First-principles data

| compound | symmetry | system | functional | remark | result |
|---|---|---|---|---|---|
| 3C-SiC | - | iron-for-silicon substitution, 3C polytype, charge +2, spin 1, about Td symmetry, nucleus: C with 1 Fe at 1.91 Å and 3 Si at 1.92 Å, 1.91 Å from the atom with the most spin, mean of 4 alike | DD-PBE0 on HSE06 geometries | may be spin-contaminated | isotropic HFCC for ¹³C -10.1 MHz; dipolar part of the ¹³C hyperfine interaction, (A∥ − A<sub>iso</sub>)/2 -4.23 MHz; site spin magnetisation (Voronoi-cell integration) -0.090 electrons |
| near-interface oxygen vacancy in the Al<sub>2</sub>O<sub>3</sub>/Ga-terminated GaAs(001) stack | - | 4.7 Å into the amorphous Al2O3 from interface 2, the lower cation-terminated (001) face of GaAs against Al2O3, at a site bonded to 4 Al, Fermi level at the VBM of GaAs, against O2 molecules | HSE06 hybrid DFT | one site in one model; includes a wider rearrangement of the stack; not converged with the cell's size; a lower structure may be missing; not checked against measurements | ΔH<sub>f</sub> (q = +2) 4.13 eV |
| B on Si's site near the interface of SiO2 on Si(001) (model 2) | - | 0.6 Å into the amorphous SiO2 from interface 1 | TASK | one site in one model; shallow levels aren't counted | equilibrium trap charge state with E<sub>F</sub> at E<sub>v</sub> of Si 1 e; thermodynamically stable charge state for E<sub>F</sub> at the Si CBM -1 e |
| distorted, bare (100) slab of cubic TaN | - | Cl atom (in Cl4MoO; bonded to Mo, and to Ta of the surface; one of 3 alike) of reacted MoOCl4 (split into Cl4Mo (on N and Ta) and O (on Ta)), adsorbate coverage of 0.65 per nm² | r2SCAN ΔSCF on r2SCAN+rVV10 geometries | not checked against measurements; the thin slab distorts; the surface is metastable, as it has a lower form; the slab is probably too thin, so it may be 0.4 eV off; other products may be lower | BE(Cl 2p3/2) + Φ(adsorbate-free surface) − BE(Cl 2p3/2, Cl bonded to Mo in MoOCl<sub>4</sub> gas) -3.35 eV; Cl 2p3/2 BE shift, initial-state part (adsorbate-free surface WF added, reference: Cl bonded to Mo in gas-phase MoOCl<sub>4</sub>) -1.33 eV; Cl 2p3/2 BE shift due to final-state effects, referenced to Cl bound to Mo in MoOCl<sub>4</sub> vapor (WF of the adsorbate-free surface added to the BE) -2.02 eV |
| SiI<sub>3</sub>CH<sub>3</sub>* dissociation to CH<sub>3</sub>* + SiI<sub>3</sub>* on Mo<sub>5</sub>Si<sub>3</sub>(110)-Si | - | - | rev-vdW-DF2 | this method missed its lab check; only an estimate, as no saddle converged | transition-state energy relative to the adsorbed reactant 0.44 eV; E<sub>a</sub>,app (from the gas-phase reactant) -0.42 eV |
| N-vacancy–2H complex near the interface of an Al<sub>2</sub>O<sub>3</sub> overlayer on GaN(0001) | - | interface 2 (Al<sub>2</sub>O<sub>3</sub> on N-polar GaN(000-1)), 0.9 Å into the GaN | r2SCAN meta-GGA | one site in one model; includes a wider rearrangement of the stack; the defect moves or rebonds away from this site; an unsure charge correction; not checked against measurements | E<sub>b</sub> relative to 2 free H atoms (positive if bound), at fixed charge q = +3 5.68 eV |
| GaSb | F-43m, #216 | shear plane (111), shear direction [11-2], isotropic tension held at 2 GPa, remaining stresses relaxed, with the hydrostatically expanded crystal as the stress and strain reference | r2SCAN meta-GGA | on a k-mesh that may miss the band edges | theoretical band gap at 38.5% shear strain 0.00 eV; theoretical band gap at 42% shear strain 0.00 eV; theoretical band gap at 45.5% shear strain 0.00 eV |
| SiHCl<sub>3</sub> adsorbed at Co/Si-terminated CoSi(100) with 1.3 nm⁻² of pre-adsorbed iPr-amd | - | 1.56 nm² cell, iPr-amd: N,N'-diisopropylacetamidinate | optB88-vdW//rev-vdW-DF2 | the same calculation in rev-vdW-DF2 missed its lab check on clean surfaces; a pose with a barely broken bond is lower; an adsorbed state may be short-lived; it may split as it lands; the clean surface's cell may differ in width; it binds differently on the clean surface | ΔE<sub>ads</sub> relative to the clean surface (positive = weaker adsorption) 0.57 eV |
| subsurface B interstitial in RuAl(110) (Al/Ru termination) | - | B in its lowest-energy position at 2.15–4.3 Å depth, 1.3 atoms nm⁻² | RPBE on rescaled rev-vdW-DF2 geometries | the same calculation in rev-vdW-DF2 missed its lab check on pure metals | absorption energy of B relative to BH<sub>3</sub>(g) − 3/2 H<sub>2</sub>(g) (negative = exothermic) -0.12 eV; energy with respect to surface-adsorbed B 0.94 eV |
| a-InGaZnO<sub>4</sub> | - | O atom (bonded to 2 Ga and 1 Zn; 3.84 Å from the defect) at an O vacancy with one H 3.5 Å away (charge -1; as H on metal; the missing O was bonded to 3 In and 1 Ga; the metals nearest to the vacant site are In at 1.6 Å, In at 1.8 Å, In at 2.2 Å, Zn at 3.5 Å and Ga at 3.6 Å) | HSE06 on r2SCAN geometries | such values missed their lab check; a learned potential made the glass; metals trap two of the electrons, and in HSE06 such forms are almost never as stable as charge +1 | ¹⁷O NMR quadrupolar coupling parameter C_Q 6.20 MHz |
| SiH<sub>3</sub> adsorbed on a Ru(10-15) slab already carrying 2.4 Me-amd per nm² | - | 1.69 nm² cell, Me-amd: N,N'-dimethylacetamidinate | RPBE//rev-vdW-DF2 | the same calculation in rev-vdW-DF2 missed its lab check on clean surfaces; an adsorbed state may be short-lived; the clean surface's cell may differ in width | ΔE<sub>ads</sub> relative to the clean surface (positive = weaker adsorption) 0.56 eV |
| gas-phase TS for protolytic formation of B(CH<sub>3</sub>)(NH<sub>2</sub>)<sub>2</sub> from B(CH<sub>3</sub>)<sub>2</sub>(NH<sub>2</sub>) and NH<sub>3</sub> with release of CH<sub>4</sub> | - | reaction path with spin multiplicity 1 | ωB97X-D3(BJ) | - | H-C distance (forming bond) 1.42 Å; Mayer bond index for the forming H-C bond 0.41 |
| (0001)-oriented β-Si<sub>3</sub>N<sub>4</sub> with 6.0 F per nm² and 6.0 NH per nm² | - | C atom (bonded to 3 H and Al; one of 3 alike) of intact adsorbed AlMe3, adsorbate coverage of 0.67 per nm² | PBEsol ΔSCF on r2SCAN+rVV10 geometries | its lab check passed, but had no case like this; at best metastable, as a reacted form is lower | C 1s binding energy (referenced to the vacuum level of the adsorbate-free surface, calibrated to one measured line) 288.22 eV |
| SiO<sub>2</sub> (amorphous, OH coverage 4.1 nm⁻²) | - | reaction O-H* + O-Sn(OMe)3* → (O)2Sn(OMe)2* + MeOH (later ligand exchange; following O-H* + Sn(OMe)4 → O-Sn(OMe)3* + MeOH; the grafted Sn is bonded to one O and one OH of the surface), simulation box cross-sectional area: 1.45 nm2 | HSE06-D3(BJ)//r2SCAN+rVV10 with a ωB97M-V cluster correction | r2SCAN+rVV10 missed its lab check on barriers; one patch of a glass that a learned potential made | E<sub>a</sub> 0.67 eV; reverse barrier height measured from the adsorbed product state 0.74 eV; overall energy barrier including desorption (largest rise from any state to a subsequent one) 0.82 eV |
| In-Ga-Zn oxide (amorphous, 3:2:1 metal atomic ratio) | - | Ga atom (bonded to 4 O at 1.81 to 1.90 Å), quenched structure 3, no defects | r2SCAN with semicore states | such values missed their lab check; a learned potential made the glass; the sign means little, as η is near 1 | NQCC C_Q for Ga-71 -14.4 MHz |
| a Ge dangling bond (backed by three Ge) near the interface of HfO2 on Ge(001) | - | 0.7 Å into the Ge from interface 2, the lower (001) face of Ge against HfO2, total charge +1, reaction: Ge-H → bare Ge + H in a nearby bond | HISS | one path at one site in one model; an end point may not be fully relaxed; the path dips below its end; a carrier stays in the bands, so the reacting atoms have another charge; not checked against measurements | energy of the transition state relative to the final state 0.39 eV; reaction energy, ΔE 1.52 eV |
| MgZn<sub>3</sub>Se<sub>4</sub> | P-43m, #215 | boron-for-selenium substitution, chemically ordered alloy | DD-RSH-CAM | this charge state isn't settled | d<sub>NN</sub>(B–Zn) at q = -2 2.04 Å; magnitude of the B displacement from its lattice site for defect charge -2 0.13 Å |
| clean α-Al<sub>2</sub>O<sub>3</sub>(0001) slab | - | surface Al atom (bonded to 3 O, and to Cl of the adsorbate; 0.4 Å above the adsorbate-free surface's top heavy atom) beside reacted WOCl4 (split into Cl2OW (on Al and O) and 2 × Cl (on Al)), adsorbate coverage of 0.73 per nm² | r2SCAN ΔSCF on r2SCAN+rVV10 geometries | its lab check passed, but had no case like this; its calibration, in a metal, may not carry over; other products may be lower | Al 2p3/2 binding energy (referenced to the vacuum level of the adsorbate-free surface, calibrated to one measured line) 79.08 eV |
| upward diffusion of subsurface oxygen at the Co/Si-terminated (110) facet of CoSi<sub>2</sub> | - | 1.2 O/nm², subsurface (≤ 2.15 Å deep) → surface, most stable site of each | rev-vdW-DF2 + harmonic transition-state theory | not checked against measurements; a lower route may have been missed | decadic logarithm of the 200 °C rate coefficient in s⁻¹ 5.5; decadic logarithm of the 300 °C rate coefficient in s⁻¹ 6.8; decadic logarithm of the 400 °C rate coefficient in s⁻¹ 7.7 |
| oxygen transfer to the surface (WO<sub>2</sub>* → WO* + O*) on tetragonal WSi<sub>2</sub>(112) with Si termination and an initial Si adatom density of 16.9 nm⁻² | - | slab area 1.24 × 10⁻¹⁴ cm² per cell | harmonic transition-state theory on RPBE//rev-vdW-DF2 | the layer has a lower arrangement that the search missed; the surface itself rearranges | log10 of the reactive sticking coefficient at 300 °C 0.0 |
| first reaction intermediate in the hydrolytic scission of the Si–O linkage of SiF<sub>3</sub>–OSi(OH)<sub>3</sub> (modelling SiO<sub>2</sub>) by H2O in water | - | 4 further explicit waters, in pure water, associative path; at this point: adduct | ωB97M-V/SMD//B3LYP-D4 | - | WBI of the Si–O bond to the leaving group 0.70; IAO net charge q(Si) of the central atom 2.05 e; intrinsic atomic orbital (IAO) charge of the departing oxygen -1.03 e |
| gas-phase ligand-exchange reaction ZrH<sub>3</sub>Cl + AlH<sub>3</sub> → ZrH<sub>4</sub> + AlH<sub>2</sub>Cl | - | - | ωB97M-V//ωB97X-D3(BJ) | not checked against measurements | 298 K reaction enthalpy 58.6 kJ/mol; Δ<sub>r</sub>G(100 °C, 1 bar) 59.2 kJ/mol; Δ<sub>r</sub>G(200 °C, 1 bar) 59.4 kJ/mol; Δ<sub>r</sub>G(300 °C, 1 bar) 59.6 kJ/mol; Δ<sub>r</sub>G(400 °C, 1 bar) 59.7 kJ/mol |
| Cu | Fm-3m, #225 | Zr-Cl complex formed by replacing two Cu atoms with one Zr and one Cl, 108-site supercell, pair separation 4.59 Å, lattice-site separation 4.37 Å, 2 common host neighbors | RPBE on rescaled r2SCAN geometries | the same calculation in r2SCAN missed its lab check on indium's pairs in Cu and Ag | binding energy E<sub>b</sub> (positive values indicate an attractive interaction) 0.081 eV |
| HfSi<sub>2</sub> | Cmcm, #63 | freestanding 0.97-nm-thick (010)-oriented thin film, 6 atomic layers, Si termination top and bottom, bulk-truncated d<sub>12</sub>(Si–Hf) = 2.10 Å | RPBE on rescaled r2SCAN geometries | - | density of states at the Fermi level 0.719 states/(eV atom) |
| wurtzite AlN | P63mc | Hf on Al's site next to Sc on Al's site, charge 0, spin 1/2, about C1 symmetry, nucleus: Al with 4 N at 1.86 to 1.92 Å, 3.05 Å from the atom with the most spin | HSE06 hybrid DFT | the isotropic part lacks core polarization | smallest-magnitude principal value of the ²⁷Al hyperfine tensor 5.72 MHz; intermediate-magnitude principal value of the ²⁷Al hyperfine tensor -8.81 MHz; principal ²⁷Al hyperfine coupling of largest magnitude -8.91 MHz |
| H-covered In0.5Ga0.5P(001)-2×2 | - | reaction Zn(C2H5)2(g) + H* → ZnC2H5* + C2H6(g) (exchange with a surface group; the molecule's C atom bonds to the surface group's H atom, and the rest of the molecule stays on the surface) at a surface P atom, one H on each dimer, 1.28 nm² cell | r2SCAN+rVV10 | one random arrangement of the alloy | outward dipole moment of the cell at the transition state relative to the unreacted surface 0.12 e Å; Hirshfeld (stockholder) charge of the reacting P atom in the transition structure -0.08 e; Hirshfeld (stockholder) charge of the reacting H atom in the transition structure 0.00 e; Hirshfeld (stockholder) charge of the reacting Zn atom in the transition structure 0.36 e; Hirshfeld (stockholder) charge of the reacting C atom in the transition structure -0.16 e; outward dipole moment change Δμ per cell after the reaction step, relative to the surface before it, excluding any gas-phase product 0.15 e Å |
| Mo | Im-3m, #229 | Ni randomly substituted for Mo, defect-to-lattice-site ratio 12.0:100, frozen ions, orientationally averaged | r2SCAN + Kubo-Greenwood on PBEsol geometries | - | ρ<sub>res</sub> 53.6 μΩ·cm; residual resistivity per unit defect concentration 4.5 μΩ cm per % of sites |
| amorphous ternary oxide containing gallium and zinc in a mole ratio of 2 to 1 | - | O atom (bonded to 2 Ga at 1.79 to 1.82 Å), quenched structure 4, no defects | LAK on r2SCAN geometries | such values missed their lab check; a learned potential made the glass | ¹⁷O NMR quadrupolar coupling parameter C_Q 5.00 MHz |
| amorphous Ga-Zn oxide (Ga:Zn = 1:2) | - | O atom (neighbours Ga at 1.83 Å (which has 4 O), Zn at 1.88 Å (4 O), Zn at 1.92 Å (4 O); 3.75 Å from the defect) at an O vacancy (charge +2; the missing O was bonded to 1 Ga and 2 Zn; nearest metals Zn at 2.4 Å, Ga at 2.4 Å, Zn at 3.0 Å, Zn at 3.2 Å and Zn at 3.5 Å), 1 eV broadening, energy scale calibrated to ZnO's measured peak | LAK with a full core hole on r2SCAN geometries | such values missed their lab check; a learned potential made the glass | O K-edge XANES onset energy at σ = 0.25 Mb 531.90 eV; normalized first moment of the O K-edge XAS spectrum over 528–548 eV 538.65 eV; O K-edge NEXAFS peak position (1st of 3) 536.5 eV; absorption peak position E<sub>peak</sub> at the O K edge (peak 2 of 3) 539.1 eV; E<sub>peak</sub> (O K-edge absorption, peak 3 of 3) 544.8 eV |
| Si(100)-(2×1), with one H on each dimer atom, after adding 5.1 HCl per nm² | - | one impact of a neutral 25 eV Ar atom, incident along the normal, aimed at a point 0.1 Å from the highest Si atom, on a line that passes 1.65 Å from Cl 1.1 Å above the top and 0.10 Å from Si at the top, slab at 0 K, depths below the host's highest atom, negative above it | r2SCAN molecular dynamics | one trajectory, not a mean | instantaneous separation r between the projectile and its nearest neighbour at 1.2 fs 3.66 Å; instantaneous separation r between the projectile and its nearest neighbour at 7.1 fs 3.10 Å; instantaneous separation r between the projectile and its nearest neighbour at 13 fs 2.58 Å; instantaneous separation r between the projectile and its nearest neighbour at 19 fs 2.19 Å; instantaneous separation r between the projectile and its nearest neighbour at 26.9 fs 1.78 Å; instantaneous separation r between the projectile and its nearest neighbour at 31.5 fs 1.62 Å |
| HfZrO4 | Pc | La on Hf's site next to a vacancy of O, polar orthorhombic phase, Hf and Zr in alternate (001) planes, charge -2, spin 1/2, on the O site with 2 Hf and 1 Zr at a mean 2.11 Å, about C1 symmetry, nucleus: Hf with 6 O at 2.06 to 2.27 Å, 3.36 Å from the atom with the most spin | DD-PBE0 on HSE06 geometries | hardly checked against measurements for such a metal; the isotropic part lacks core polarization | isotropic component of the ¹⁷⁷Hf hyperfine tensor -24.1 MHz; ¹⁷⁷Hf anisotropic hyperfine parameter b (A∥ = a + 2b) 2.43 MHz |
| clean Rh(111) | - | surface Rh atom (bonded to 9 Rh, and to C of the adsorbate; 0.1 Å above the adsorbate-free surface's top heavy atom) beside the adsorbed product of the step OMe* → O* + CH3* (earlier: OMe is adsorbed alone), adsorbate coverage of 1.01 per nm² | r2SCAN ΔSCF on r2SCAN+rVV10 geometries | the product may have lower forms | BE(Rh 3d5/2) relative to the Fermi edge with single-line experimental calibration 307.11 eV; Rh 3d5/2 BE shift from the substrate signal -0.11 eV; initial-state term of ΔE<sub>B</sub>(Rh 3d5/2) relative to the substrate line -0.25 eV; Rh 3d5/2 XPS shift due to final-state effects, measured from the substrate's own peak 0.14 eV |